Computed values

[r²SCAN] AgZn3InS5 in P1, (021) surface, ending in AgZn3InS4 over S, from the bulk band edges: ionization potential = 6.07 eV
[HSE06] Sc2IrO6(110) slab in P42/mnm, O-terminated, with 2 O beneath, from the bulk band edges: ionization potential = 8.02 eV
[r²SCAN] NiV4S8(31-2) slab in C2/m, S-terminated, with S and 2 V beneath, from the bulk band edges: ionization potential = 5.65 eV
[HSE06] Ag2SeO4(010) slab in Fddd, terminated by 2 O, with Ag beneath, from the bulk band edges: ionization potential = 7.43 eV
[HSE06] Rb2Ni(H2P2O7)2·2H2O(100) slab in P-1, O-terminated, with H beneath, from the bulk band edges: ionization potential = 7.37 eV
[r2SCAN+U] Cu2Fe2Ge4O13(100) slab in P21/m, O-terminated, with a half-occupied layer of Ge, 2 O, a half-occupied layer of Ge, a half-occupied layer of Ge and Ge beneath, from the bulk band edges: ionization potential = 7.29 eV
[r²SCAN] GeSi7(100) slab in P-43m, terminated by 2 Si, with 2 Si and 2 Si beneath, from the bulk band edges: ionization potential = 4.91 eV
[HSE06] Ag2HgGeS4 in I-42m, (112) surface, ending in S over Ag2HgGe, from the bulk band edges: ionization potential = 7.27 eV